Simulation summary

Q: What does RPBE//rev-vdW-DF2 give for Rh(PF₃)₄ dissociation into Rh(PF₃)₃ and PF₃ on the Si-terminated (011) surface of MnP-type RhSi (lattice axes b < a < c) (remark: this method puts whole depositions too far uphill)?
A: The energy change of the surface reaction, each species adsorbed on its own is -2.32 eV.

Q: What does r2SCAN+rVV10//rev-vdW-DF2 give for the reaction MoF6* → MoF5* + F* on Mo/N-terminated β-Mo2N(001) (remark: this method puts whole depositions too far uphill; may include the slab's own magnetism)?
A: The energy change of the surface reaction, each species adsorbed on its own is -2.28 eV.

Q: What does r2SCAN+rVV10//rev-vdW-DF2 give for the elementary step WI₂* + * → WI* + I* on W(110) (remark: this method puts whole depositions too far uphill; a bond is so stretched that an adsorbate may be little more than its pieces; a pose with a barely broken bond is lower)?
A: The energy change of the surface reaction, each species adsorbed on its own is 0.20 eV.

Task: estimate the r2SCAN+rVV10//rev-vdW-DF2 result for dissociation of adsorbed SiH₂F into SiH₂* and F* on Si-terminated NbSi₂(101̄2) (remark: not checked against measurements).
Answer: energy change of the surface reaction, each species adsorbed on its own -0.15 eV

Task: estimate the r2SCAN+rVV10//rev-vdW-DF2 result for the reaction cyclo[CH2CH2CH2CH2CH]* → cyclo[CH2CH2CH2CHCH]* + H* on Si-terminated HfSi(210) (axes b < c < a) (remark: not checked against measurements).
Answer: energy change of the surface reaction, each species adsorbed on its own 0.11 eV

Task: estimate the ωB97M-V//r2SCAN+rVV10 result for the reaction [C2H3O2]* + HfCpCl3 → Cl* + [C2H3O2]Hf(C5H5)Cl2 (HfCpCl3 = trichloro(cyclopentadienyl)hafnium) at a full inhibitor layer of acetic acid (bound by AcOH + NH2* → C2H3O2* + NH3; 4.3 per nm²) on amorphous Si₃N₄ with 4.3 NH₂ and 4.3 NH per 100 Å² of surface (in-plane cell area 1.16 nm²) (remark: not checked against measurements; its edge-sharing tetrahedra may be unusually reactive; one patch of a glass that a learned potential made; the slab has a lower form).
Answer: ΔE, separated reactants → separated products 0.26 eV

Task: estimate the r2SCAN+rVV10//rev-vdW-DF2 result for the elementary step CH₃CH₂C* + * → CH₃CHC* + H* on Mo(110) (remark: not checked against measurements).
Answer: energy change of the surface reaction, each species adsorbed on its own -0.22 eV

Q: What does rev-vdW-DF2//r2SCAN+rVV10 give for the reaction O-H* + WCl5 → O-WCl4* + HCl on Cu₂O(100) with bridging OH at an areal density of 5.6/nm², standing in for copper's native oxide (in-plane cell area 1.43 nm²) (remark: not checked against measurements)?
A: The adsorbed-product state energy with respect to the isolated reactants is -1.68 eV, the ΔE, separated reactants → separated products is -1.40 eV and the E_des of the gaseous product is 0.28 eV.

Task: estimate the rev-vdW-DF2 result for the reaction CH3C(CH2)C(CH3)CH3* → dmbd* + H* on Ru(0001) (dmbd: 2,3-dimethylbutadiene) (remark: not checked against measurements).
Answer: energy change of the surface reaction, each species adsorbed on its own -0.63 eV

Task: estimate the optB88-vdW//rev-vdW-DF2 result for the dissociation of adsorbed AlH₃F into adsorbed AlH₃ and F on the Al/Ir-terminated IrAl(110) surface (remark: this method puts whole depositions too far uphill; a bond is so stretched that an adsorbate may be little more than its pieces).
Answer: energy change of the surface reaction, each species adsorbed on its own 1.17 eV

Task: estimate the RPBE//rev-vdW-DF2 result for the dissociation step *Ir(PF₃)₃ → *Ir(PF₃)₂ + *PF₃ on the (111) facet of Ir (remark: this method puts whole depositions too far uphill).
Answer: energy change of the surface reaction, each species adsorbed on its own -0.37 eV

Q: What does rev-vdW-DF2 give for the dissociation of adsorbed CH₃N into adsorbed CH₂N and H on the Al/Sc-terminated Al₃Sc(111) surface (remark: not checked against measurements)?
A: The energy change of the surface reaction, each species adsorbed on its own is 0.66 eV.

Task: estimate the RPBE//rev-vdW-DF2 result for the reaction Co(CH2CHCH2)(CO)* → Co(CO)* + CH2CHCH2* on Co/Si-terminated CoSi(100) (remark: this method puts whole depositions too far uphill).
Answer: energy change of the surface reaction, each species adsorbed on its own 0.25 eV

Task: estimate the HSE06-D3(BJ)//r2SCAN+rVV10 result for the reaction Mo(CO)6 → MoC6O6(CH3)* (in which the surface's Si-C bond parts, with what it took from the surface in brackets) on amorphous SiO2 with 4.1 Si-CH3 per nm² (1.45 nm² cell) (remark: not checked against measurements; may include the release of crowding strain; one patch of a glass that a learned potential made; the slab may have a lower form).
Answer: adsorbed-product state energy with respect to the isolated reactants -0.01 eV

Task: estimate the optB88-vdW//r2SCAN+rVV10 result for the reaction O-H* + Ru(cymene)(chd) → O-Ru(chd)(cymene·H)* (Ru(cymene)(chd) = (1,3-cyclohexadiene)(p-cymene)ruthenium) on non-crystalline HfO₂ with 6.7 surface OH groups per square nanometer (in-plane cell area 1.19 nm²) (remark: not checked against measurements; one patch of a glass that a learned potential made).
Answer: adsorbed-product state energy with respect to the isolated reactants -0.49 eV

Task: estimate the rev-vdW-DF2//r2SCAN+rVV10 result for the reaction O-H* + MoCl5 → O-MoCl4* + HCl at a full inhibitor layer of ethanol (bound by EtOH + OH* → C2H5O* + H2O; 3.4 per nm²), less one molecule per cell, on amorphous MoO₃ with an OH density of 4.1 nm⁻², as a model of native Mo oxide (in-plane cell area 1.46 nm²) (remark: not checked against measurements; one patch of a glass that a learned potential made; the separated products may be too high).
Answer: ΔE, separated reactants → separated products -0.64 eV

Task: estimate the rev-vdW-DF2 result for dissociation of adsorbed CH₃C(CH)OH into CH₃C(CH)O* and H* on Si-terminated CoSi₂(111) (remark: not checked against measurements).
Answer: energy change of the surface reaction, each species adsorbed on its own -0.81 eV

Task: estimate the r2SCAN+rVV10//rev-vdW-DF2 result for the TiBr₄ + AlCl₂ → AlBrCl₂ + TiBr₃ reaction with all species adsorbed on Al-terminated Al₃Ti(110) (remark: this method puts whole depositions too far uphill; may include the slab's own magnetism; the program warned about an electronic state).
Answer: energy change of the surface reaction, each species adsorbed on its own -0.03 eV

Q: What does optB88-vdW//rev-vdW-DF2 give for the reaction (Cp)* → cyclo[CCHCHCHCH]* + H* on Ni/Si-terminated NiSi(111) precovered with 13.0 Si per nm² (1.16 nm² cell) (remark: not checked against measurements)?
A: The energy change of the surface reaction, each species adsorbed on its own is -0.22 eV.

Task: estimate the rev-vdW-DF2 result for the elementary step PF₂O* + * → PF₂* + O* on Co(0001) (remark: not checked against measurements).
Answer: energy change of the surface reaction, each species adsorbed on its own 0.12 eV

Task: estimate the HSE06-D3(BJ)//r2SCAN+rVV10 result for the reaction Ge2H5* → GeH2* + GeH3* (decomposition of an adsorbed fragment; the group's GeH3 moves to a surface Si atom that is two bonds from its site, and its Ge atom bonds to a surface Si atom that is three or more bonds from its site) at the two atoms of one dimer (Si-Ge2H5 and Si-H) on (001)-(2×1) surface of Si, clean away from the reaction site (in-plane supercell area 2.36 nm²) (remark: not checked against measurements; other bonds change too; the surface rearranged as it relaxed).
Answer: energy of reaction -0.21 eV

Q: What does rev-vdW-DF2//r2SCAN+rVV10 give for the reaction HfCp(OMe)3 → C8H13HfO3* + H* (by C-H scission; HfCp(OMe)3 = (cyclopentadienyl)trimethoxohafnium) on bare Cu(111) surface (in-plane cell area 0.88 nm²) (remark: not checked against measurements)?
A: The reaction energy to the adsorbed products relative to the separated reactants (annealed surface) is -0.50 eV.

Task: estimate the r2SCAN+rVV10 result for the reaction Si2H6(g) → SiH3* + SiH3* (dissociative adsorption) at two neighbouring atoms of a step's edge (bare Si and bare Si) on otherwise hydrogen-covered (0001̄) face of 4H-SiC with bilayer steps (in-plane supercell area 2.62 nm²) (remark: not checked against measurements; a structure isn't fully relaxed; its electronic state is in doubt).
Answer: overall reaction energy, from the separated reactants to the product -2.66 eV

Q: What does r2SCAN+rVV10 give for the reaction Br* + H* → HBr(g) (recombinative desorption) at neighbouring atoms of two dimers in one row (Ge-Br and Ge-H) on otherwise H-saturated Si(001)(2×1) (in-plane supercell area 2.36 nm²) (remark: not checked against measurements)?
A: The ΔE_rxn (separated products) is 2.57 eV.